Simulation summary

| crystal | space group | method | magnetic moment per atom [μ_B/atom] |
|---|---|---|---|
| hexagonal Ti6SnTe2 | P-62m | DFT (PBEsol) | 0.1 |